1. F on O's site in amorphous InGaZnO4 of low density (5.24 g/cm³), at an O site originally bonded to Ga at 1.81 Å, Ga at 1.86 Å, Zn at 2.00 Å: DD-PBE0 (remark: a learned potential made the glass; not checked against measurements; one site in one model) transition level below conduction band (+1/-1) -0.09 eV